Simulation summary

With r2SCAN with half a core hole, we obtain for an O atom (neighbours Ga at 1.82 Å (which has 4 O), Zn at 2.04 Å (5 O), In at 2.20 Å (6 O)) in amorphous oxide with a metal composition of In:Ga:Zn = 2:2:1 (non-defective cell, melt-quench realization 1, spectrum broadened by 1 eV, photon energies calibrated using the experimental ZnO peak) (remark: not checked against measurements; a learned potential made the glass) an O K-edge absorption cross section at the 1st of 3 peaks of 1.13 Mb, an oxygen K-edge photoabsorption cross section at peak 2 of 3 of 1.04 Mb and an oxygen K-edge X-ray absorption cross section at peak 3 of 3 of 1.03 Mb.

With LAK with a full core hole on r2SCAN geometries, we obtain for the mean spectrum of 8 random O atoms in amorphous In-Ga mixed oxide with a molar In-to-Ga ratio of 3:1 (non-defective cell, melt-quench realization 4, spectrum broadened by 1 eV, photon energies calibrated using the experimental ZnO peak) (remark: not checked against measurements; a learned potential made the glass) an O K-edge absorption cross section at the 1st of 2 peaks of 0.93 Mb and an oxygen K-edge photoabsorption cross section at peak 2 of 2 of 0.70 Mb.

With LAK with a full core hole on r2SCAN geometries, we obtain for an O atom (neighbours Ga at 1.79 Å (which has 4 O), Ga at 1.79 Å (4 O); 2.98 Å from the defect) at an O vacancy (charge +2; the missing O was bonded to 2 In and 2 Zn; nearest metals Zn at 2.3 Å, Zn at 3.1 Å, In at 3.1 Å and In at 3.2 Å) in amorphous InGaZnO₄ with a low mass density of 5.24 g cm⁻³ (broadening width 1 eV, energies corrected to reproduce the experimental peak in ZnO) (remark: not checked against measurements; a learned potential made the glass) an O K-edge absorption cross section at the 1st of 4 peaks of 1.02 Mb, an oxygen K-edge photoabsorption cross section at peak 2 of 4 of 0.79 Mb, an oxygen K-edge X-ray absorption cross section at peak 3 of 4 of 0.43 Mb and an absolute height of the 4th of 4 oxygen K-edge XAS peaks of 0.44 Mb.

Calculations on an O atom (neighbours Zn at 1.93 Å (which has 4 O), In at 2.18 Å (5 O), In at 2.21 Å (6 O), In at 2.30 Å (5 O)) in amorphous In-Zn mixed oxide with a molar In-to-Zn ratio of 1:1 (non-defective cell, melt-quench realization 1, spectrum broadened by 1 eV, photon energies calibrated using the experimental ZnO peak) with LAK with a full core hole on r2SCAN geometries (remark: not checked against measurements; a learned potential made the glass) yield an O K-edge absorption cross section at the 1st of 4 peaks of 1.15 Mb, an oxygen K-edge photoabsorption cross section at peak 2 of 4 of 0.84 Mb, an oxygen K-edge X-ray absorption cross section at peak 3 of 4 of 0.55 Mb and an absolute height of the 4th of 4 oxygen K-edge XAS peaks of 0.46 Mb.

Calculations on an O atom (of a hydroxyl; neighbours Zn at 2.08 Å (which has 5 O), In at 2.27 Å (6 O), In at 2.32 Å (6 O); H at 0.971 Å; 0.97 Å from the defect) at interstitial H (charge +1; as a hydroxyl; nearest metals Zn at 2.4 Å, In at 2.5 Å, In at 2.8 Å, Ga at 2.9 Å and Zn at 2.9 Å) in amorphous In-Ga-Zn oxide (In:Ga:Zn = 1:3:2) (1 eV broadening, energy scale calibrated to ZnO's measured peak) with LAK with a full core hole on r2SCAN geometries (remark: not checked against measurements; a learned potential made the glass) yield an O K-edge absorption cross section at the 1st of 2 peaks of 1.34 Mb and an oxygen K-edge photoabsorption cross section at peak 2 of 2 of 0.94 Mb.

Calculations on an O atom (neighbours Zn at 1.95 Å (which has 4 O), Zn at 1.95 Å (4 O), In at 2.12 Å (5 O), Zn at 2.14 Å (5 O)) in amorphous oxide with a metal composition of In:Ga:Zn = 5:1:6 (non-defective cell, melt-quench realization 4, spectrum broadened by 1 eV, photon energies calibrated using the experimental ZnO peak) with r2SCAN with a full core hole (remark: not checked against measurements; a learned potential made the glass) yield an O K-edge absorption cross section at the 1st of 2 peaks of 1.00 Mb and an oxygen K-edge photoabsorption cross section at peak 2 of 2 of 0.60 Mb.

Calculations on an O atom (neighbours Zn at 1.95 Å (which has 4 O), Zn at 1.98 Å (4 O), In at 2.08 Å (6 O), In at 2.08 Å (6 O)) in amorphous In-Zn mixed oxide with a molar In-to-Zn ratio of 1:3 (non-defective cell, melt-quench realization 3, spectrum broadened by 1 eV, photon energies calibrated using the experimental ZnO peak) with LAK with a full core hole on r2SCAN geometries (remark: not checked against measurements; a learned potential made the glass) yield a maximum cross section σ_max of the sole O K-edge absorption peak of 1.23 Mb.

Calculations on an O atom (neighbours Ga at 1.96 Å (which has 4 O), In at 2.11 Å (5 O), In at 2.16 Å (5 O), In at 2.65 Å (6 O); 1.96 Å from the defect) at an O vacancy (charge +2; the missing O was bonded to 3 In and 1 Ga; nearest metals In at 2.2 Å, In at 2.3 Å, In at 2.4 Å, Ga at 2.4 Å and In at 3.1 Å) in amorphous In-Ga-Zn oxide (In:Ga:Zn = 4:1:1) (1 eV broadening, energy scale calibrated to ZnO's measured peak) with LAK with a full core hole on r2SCAN geometries (remark: not checked against measurements; a learned potential made the glass) yield an O K-edge absorption cross section at the 1st of 3 peaks of 1.23 Mb, an oxygen K-edge photoabsorption cross section at peak 2 of 3 of 0.53 Mb and an oxygen K-edge X-ray absorption cross section at peak 3 of 3 of 0.48 Mb.

Calculations on an O atom (of a hydroxyl; neighbours Zn at 2.03 Å (which has 4 O), Zn at 2.08 Å (4 O), In at 2.28 Å (6 O); H at 0.996 Å; 1.0 Å from the defect) at interstitial H (charge +1; as a hydroxyl; nearest metals Zn at 2.3 Å, Zn at 2.6 Å, In at 2.6 Å, In at 2.6 Å and Ga at 2.8 Å) in amorphous oxide with a metal composition of In:Ga:Zn = 5:1:3 (broadening width 1 eV, energies corrected to reproduce the experimental peak in ZnO) with r2SCAN with half a core hole (remark: not checked against measurements; a learned potential made the glass) yield a maximum cross section σ_max of the sole O K-edge absorption peak of 1.97 Mb.

With r2SCAN with half a core hole, we obtain for an O atom (neighbours Zn at 1.99 Å (which has 4 O), In at 2.07 Å (5 O), In at 2.09 Å (5 O)) in amorphous In-Ga-Zn oxide (In:Ga:Zn = 3:1:1) (defect-free, quenched sample 2, 1 eV broadening, energy scale calibrated to ZnO's measured peak) (remark: not checked against measurements; a learned potential made the glass) an O K-edge absorption cross section at the 1st of 3 peaks of 0.93 Mb, an oxygen K-edge photoabsorption cross section at peak 2 of 3 of 0.93 Mb and an oxygen K-edge X-ray absorption cross section at peak 3 of 3 of 0.73 Mb.

With LAK with a full core hole on r2SCAN geometries, we obtain for an O atom (neighbours Zn at 1.89 Å (which has 4 O), Zn at 1.94 Å (4 O), In at 2.08 Å (5 O)) in amorphous In-Ga-Zn oxide (In:Ga:Zn = 2:1:2) (defect-free, quenched sample 1, 1 eV broadening, energy scale calibrated to ZnO's measured peak) (remark: not checked against measurements; a learned potential made the glass) an O K-edge absorption cross section at the 1st of 3 peaks of 0.85 Mb, an oxygen K-edge photoabsorption cross section at peak 2 of 3 of 0.87 Mb and an oxygen K-edge X-ray absorption cross section at peak 3 of 3 of 0.42 Mb.

Calculations on an O atom (neighbours Ga at 1.87 Å (which has 5 O), In at 2.21 Å (6 O), In at 2.24 Å (6 O), Zn at 2.26 Å (4 O)) in amorphous oxide with a metal composition of In:Ga:Zn = 2:1:1 (non-defective cell, melt-quench realization 3, spectrum broadened by 1 eV, photon energies calibrated using the experimental ZnO peak) with r2SCAN with half a core hole (remark: not checked against measurements; a learned potential made the glass) yield an O K-edge absorption cross section at the 1st of 3 peaks of 1.41 Mb, an oxygen K-edge photoabsorption cross section at peak 2 of 3 of 0.76 Mb and an oxygen K-edge X-ray absorption cross section at peak 3 of 3 of 0.49 Mb.

With r2SCAN with a full core hole, we obtain for an O atom (neighbours Zn at 1.92 Å (which has 4 O), In at 2.13 Å (5 O), Ga at 2.16 Å (4 O), In at 2.21 Å (6 O); 2.45 Å from the defect) at an O vacancy (charge 0; the missing O was bonded to 2 Ga and 1 Zn; nearest metals Ga at 1.6 Å, Ga at 1.6 Å, Zn at 2.4 Å, Zn at 3.2 Å and Zn at 3.6 Å) in amorphous oxide with a metal composition of In:Ga:Zn = 1:1:2 (broadening width 1 eV, energies corrected to reproduce the experimental peak in ZnO) (remark: not checked against measurements; a learned potential made the glass) an O K-edge absorption cross section at the 1st of 2 peaks of 1.40 Mb and an oxygen K-edge photoabsorption cross section at peak 2 of 2 of 0.74 Mb.

Calculations on an O atom (neighbours Zn at 1.94 Å (which has 5 O), In at 2.12 Å (5 O), In at 2.31 Å (6 O), In at 2.33 Å (6 O)) in amorphous In-Ga-Zn oxide (In:Ga:Zn = 3:1:2) (defect-free, quenched sample 1, 1 eV broadening, energy scale calibrated to ZnO's measured peak) with r2SCAN with a full core hole (remark: not checked against measurements; a learned potential made the glass) yield an O K-edge absorption cross section at the 1st of 2 peaks of 1.08 Mb and an oxygen K-edge photoabsorption cross section at peak 2 of 2 of 0.82 Mb.

With LAK with a full core hole on r2SCAN geometries, we obtain for the mean spectrum of 8 random O atoms in amorphous oxide with a metal composition of In:Ga:Zn = 1:2:1 (non-defective cell, melt-quench realization 3, spectrum broadened by 1 eV, photon energies calibrated using the experimental ZnO peak) (remark: not checked against measurements; a learned potential made the glass) an O K-edge absorption cross section at the 1st of 2 peaks of 1.03 Mb and an oxygen K-edge photoabsorption cross section at peak 2 of 2 of 0.72 Mb.

With r2SCAN with a full core hole, we obtain for an O atom (neighbours Ga at 1.83 Å (which has 5 O), In at 2.09 Å (6 O), In at 2.24 Å (6 O)) in amorphous In-Ga mixed oxide with a molar In-to-Ga ratio of 1:1 (non-defective cell, melt-quench realization 4, spectrum broadened by 1 eV, photon energies calibrated using the experimental ZnO peak) (remark: not checked against measurements; a learned potential made the glass) an O K-edge absorption cross section at the 1st of 3 peaks of 0.93 Mb, an oxygen K-edge photoabsorption cross section at peak 2 of 3 of 0.91 Mb and an oxygen K-edge X-ray absorption cross section at peak 3 of 3 of 0.39 Mb.

With LAK with a full core hole on r2SCAN geometries, we obtain for an O atom (neighbours Ga at 1.83 Å (which has 4 O), Zn at 2.00 Å (4 O), Ga at 2.07 Å (5 O), Zn at 2.07 Å (5 O)) in amorphous In-Ga-Zn oxide (In:Ga:Zn = 1:1:4) (defect-free, quenched sample 2, rearranged to a lower form, 1 eV broadening, energy scale calibrated to ZnO's measured peak) (remark: not checked against measurements; a learned potential made the glass) an O K-edge absorption cross section at the 1st of 3 peaks of 1.17 Mb, an oxygen K-edge photoabsorption cross section at peak 2 of 3 of 0.72 Mb and an oxygen K-edge X-ray absorption cross section at peak 3 of 3 of 0.39 Mb.

Calculations on an O atom (neighbours Ga at 1.78 Å (which has 4 O), Zn at 1.91 Å (4 O), In at 2.08 Å (6 O)) in amorphous oxide with a metal composition of In:Ga:Zn = 1:3:6 (non-defective cell, melt-quench realization 2, spectrum broadened by 1 eV, photon energies calibrated using the experimental ZnO peak) with r2SCAN with a full core hole (remark: not checked against measurements; a learned potential made the glass) yield an O K-edge absorption cross section at the 1st of 2 peaks of 0.86 Mb and an oxygen K-edge photoabsorption cross section at peak 2 of 2 of 0.59 Mb.

Calculations on an O atom (neighbours Ga at 1.87 Å (which has 4 O), Ga at 1.90 Å (4 O), Ga at 1.92 Å (4 O); 2.81 Å from the defect) at an O vacancy (charge 0; the missing O was bonded to 3 Ga; nearest metals Ga at 1.5 Å, Ga at 1.6 Å, Ga at 2.2 Å, Ga at 3.4 Å and Ga at 3.5 Å) in non-crystalline Ga₂O₃ (broadening width 1 eV, energies corrected to reproduce the experimental peak in ZnO) with r2SCAN with half a core hole (remark: not checked against measurements; a learned potential made the glass) yield an O K-edge absorption cross section at the 1st of 3 peaks of 1.36 Mb, an oxygen K-edge photoabsorption cross section at peak 2 of 3 of 1.24 Mb and an oxygen K-edge X-ray absorption cross section at peak 3 of 3 of 0.44 Mb.